Computed values

hybrid DFT (HSE06) gives epsilon-Ni3N a volume of 9.6 Å3/atom.
PET-MAD-S 1.6+D3(BJ) (machine-learned potential) predicts that pyrochlore Bi2Sn2O7 [No. 227] (uniaxially strained by +1% along [110]) has a volume of 13.6 Å3/atom.
GFN1-xTB (tight binding) gives ordered Ga0.5Al0.5As [No. 156] a volume of 22.8 Å3/atom.
DFT (PBEsol) predicts that TaRuCo2 [I4/mmm] (+0.8% biaxial strain in the (001) plane) has a volume of 12.7 Å3/atom.
DFT (r2SCAN) gives Pb2HfNbO6 [No. 123] (P4/mmm atomic arrangement with 33% mixed pairs) a volume of 13.8 Å3/atom.
MS-PBEl predicts that NiRh2S4 [No. 227] has a volume of 16.3 Å3/atom.
DFT (PBEsol) predicts that ordered Mg0.8Zn0.2Te [No. 160] has a volume of 32.3 Å3/atom.
DFT (r2SCAN) gives V2MoSi2 [No. 127] a volume of 13.4 Å3/atom.
DFT (r2SCAN) predicts that CrCo2Se4 [No. 12] has a volume of 17.6 Å3/atom.
DFT (r2SCAN) predicts that B7NP6 [I-4m2] has a volume of 10.8 Å3/atom.
hybrid DFT (HSE06) predicts that BaAg2SiSe4 [No. 121] has a volume of 26.4 Å3/atom.
MACE-MPA-0 (machine-learned potential) gives MgHg3S2Se2 [No. 160] ((0001) biaxial strain, ε = +2%) a volume of 28.7 Å3/atom.
BEEF-vdW gives Sr6ZnIn [No. 65] a volume of 44.1 Å3/atom.
DFT (PBEsol) predicts that KTlInF7 [No. 74] (Imm2 atomic arrangement with 0% mixed pairs) has a volume of 15.7 Å3/atom.
DFT (PBEsol) gives Hg3Mn3Se2Te4 [No. 156] a volume of 30.6 Å3/atom.
PET-OMat-S+D3(BJ) (machine-learned potential) predicts that C3I3As3 [No. 167] (at 3 gigapascals) has a volume of 24.1 Å3/atom.
DFT (r2SCAN) gives Rb2TeSeS4 [No. 1] (uniaxially strained by +1.2% along [001]) a volume of 31.9 Å3/atom.
DFT (r2SCAN) gives WIrCoCu [No. 216] (at 4 gigapascals) a volume of 13.1 Å3/atom.
DFT (PBEsol) predicts that Ir5Ni3 [No. 119] ((001) biaxial strain, ε = -2.4%) has a volume of 12.5 Å3/atom.
optB88-vdW predicts that CoAg2Sn4 [No. 12] has a volume of 22.2 Å3/atom.
Stillinger-Weber (force field) predicts that Cd8SeS3Te4 [No. 6] (at 3 gigapascals) has a volume of 27.9 Å3/atom.
DFT (PBEsol) predicts that Fe3Ga2Si4 [No. 63] has a volume of 12.2 Å3/atom.
hybrid DFT (HSE06) predicts that Sc3Ag2Hg [P4/mmm] has a volume of 20.6 Å3/atom.
HSE12 gives Sc2ZnAl [No. 123] a volume of 19.0 Å3/atom.